Calculated properties

Ti (No. 194), freestanding 0.23-nm-thick (0001)-oriented thin film, 1 monolayer; RPBE on rescaled r²SCAN geometries (remark: this method missed its lab check on elements' work functions); WF: 3.97 eV
layered hexagonal (held flat) GaN with Be on 25% of the cation sites and Si on 25% of the cation sites, stress-free, one quasi-random Ga24Be12Si12N48 cell; r²SCAN+rVV10; unit-cell volume per cation site: 19.83 Å³; c/a: 1.523
cubic Y₂O₃ (No. 206), N on the O site, μ_tot(q = +3) = 2 μB, μ_tot(q = +2) = 1 μB; HSE06 + one-dimensional multiphonon theory (remark: it has rearranged away from the named sites; one charge is never the lowest (negative U); the host also self-traps holes; the repulsion is overstated; such values missed their lab check badly, and real capture can be far faster); direct nonradiative multiphonon hole capture cross section at room temperature, initial charge state +2: 2.9e-22 cm²; direct nonradiative multiphonon hole capture cross section at T = 150 K, initial charge state +2: 3.7e-24 cm²; direct nonradiative multiphonon hole capture cross section at T = 450 K, initial charge state +2: 2.1e-21 cm²; hole capture coefficient Cp at room temperature by direct multiphonon capture, initial charge state +2: 2e-15 cm³/s; activation energy of the hole capture cross section near 300 K for charge state +2: 0.14 eV
reaction Ir(CH2CHCHCH2)(Cp)* → Ir(CH2CHCHCH2)* + (Cp)* on Ir(111) precovered with 1.9 (Cp) per nm², 1.61 nm² of surface per periodic cell; rev-vdW-DF2 (remark: this method missed its lab check on clean surfaces' barriers; the layer has a lower arrangement that the search missed; DFT didn't follow the whole path; it binds differently on the clean surface; the clean surface's value is doubtful); TS energy shift, covered minus clean surface, gas-referenced: 0.52 eV